Calculated properties

1. initial complex of GaF3 with SiH2Cl2 on the gas-phase ligand-exchange pathway to GaClF2 + SiH2ClF, spin multiplicity 1: ωB97X-D3(BJ) Si-F distance (bond that the reaction forms) 2.64 Å, Si-F Mayer bond order (bond that the reaction forms) 0.10
2. transition state for the gas-phase silylation reaction WF6 + Si2Cl6 → W(SiCl3)F5 + SiCl3F, singlet pathway: ωB97X-D3(BJ) Si-F distance (forming bond) 1.75 Å, Si-F Mayer bond order (forming bond) 0.64
3. intermediate in the aqueous cleavage of the Si-F bond of Si(OSiH3)3-F (a cluster model of fluorinated SiO2) by water (helped by HF), 3 further explicit waters, etchant at 1 mol/L, associative path; at this point: adduct: B3LYP-D4/C-PCM Si-F distance (bond to the leaving group) 1.751 Å
4. gaseous SiF2(NHtBu), name: (tert-butylamido)difluorosilicon: ωB97X-D3(BJ) Si-F distance (center to ligand) 1.605 Å, Si-N distance 1.701 Å, F-Si-F angle 107 degrees, smallest F-Si-N angle 105 degrees, largest F-Si-N angle 112 degrees
5. gaseous SiF(OMe)3: PBE0-D3(BJ) Si-F distance (centre to ligand) 1.598 Å, Si-O distance (centre to ligand) 1.613 Å, intrinsic atomic orbital charge on the central Si 1.91 e, Bader charge on the central Si 3.29 e
6. transition state of the gas-phase ligand metathesis of TiF4 with SiCl4 yielding TiClF3 and SiCl3F, singlet pathway: ωB97X-D3(BJ) Si-F distance (forming bond) 1.77 Å, Si-F Mayer bond order (forming bond) 0.69
7. gaseous SiF3(SMe), name: trifluoro(methanethiolato)silane: ωB97X-D3(BJ) Si-F distance (center to ligand) 1.578 Å, Si-S distance 2.075 Å, smallest F-Si-F angle 105 degrees, largest F-Si-F angle 109 degrees, smallest F-Si-S angle 109 degrees, largest F-Si-S angle 113 degrees
8. second transition state in the aqueous cleavage of the Si-F bond of Si(SiH3)3-F (a cluster model of silicon after a halogen's etch) by HO2⁻ (keeping its O-O bond), 3 further explicit waters, etchant at 1 mol/L, associative path; at this point: Si-F breaks: B3LYP-D4/C-PCM Si-F distance (bond to the leaving group) 2.192 Å, magnitude of the imaginary frequency 115 cm-1
9. transition state of the gas-phase ligand metathesis of ZrF4 with SiH2Cl2 yielding ZrClF3 and SiH2ClF, singlet pathway: ωB97X-D3(BJ) Si-F distance (forming bond) 1.80 Å, Si-F Mayer bond order (forming bond) 0.61
10. the second transition state in the aqueous cleavage of the Si-F bond of Si(SiH3)3-F (a cluster model of silicon after a halogen's etch) by water, 3 further explicit waters, in pure water, associative path; at this point: Si-F breaks and 2 H transfers: B3LYP-D4/C-PCM Si-F distance (bond to the leaving group) 2.128 Å, magnitude of the imaginary frequency 124 cm-1
11. transition state of the gas-phase ligand metathesis of IrF6 with SiH2I2 yielding IrF5I and SiH2FI, quartet path, step 2 of 2: ωB97X-D3(BJ) Si-F distance (bond that the reaction forms) 1.64 Å, Si-F Mayer bond order (bond that the reaction forms) 0.89
12. product complex of the gas-phase ligand exchange MoOF4 + SiH3N(CH3)2 → MoO(N(CH3)2)F3 + SiH3F, spin multiplicity 1: ωB97X-D3(BJ) Si-F distance (bond that the reaction forms) 1.64 Å, Si-F Mayer bond order (bond that the reaction forms) 0.88
13. encounter complex for gas-phase formation of Ga(N(CH3)2)F2 and SiH3F from GaF3 and SiH3N(CH3)2 by ligand exchange, spin multiplicity 1: ωB97X-D3(BJ) Si-F distance (bond that the reaction forms) 3.06 Å, Si-F Mayer bond order (bond that the reaction forms) 0.04
14. gaseous SiF3(SMe)⁺, doublet, cation of: trifluoro(methanethiolato)silane: ωB97X-D3(BJ) Si-F distance (center to ligand) 1.549 Å, Si-S distance 2.221 Å, smallest F-Si-F angle 113 degrees, largest F-Si-F angle 114 degrees, smallest F-Si-S angle 104 degrees, largest F-Si-S angle 105 degrees
15. gaseous SiH3F: PBE0-D3(BJ) Si-F distance 1.60 Å, Si-H distance 1.48 Å
16. gaseous SiF3(NHtBu): PBE0-D3(BJ) Si-F distance (centre to ligand) 1.578 Å, Si-N distance (centre to ligand) 1.670 Å, intrinsic atomic orbital charge on the central Si 1.98 e, Bader charge on the central Si 3.29 e
17. initial complex of RhF6 with SiH2Cl2 on the gas-phase ligand-exchange pathway to RhHF5 + SiHCl2F, spin multiplicity 4: ωB97X-D3(BJ) Si-F distance (bond that the reaction forms) 2.68 Å, Si-F Mayer bond order (bond that the reaction forms) 0.06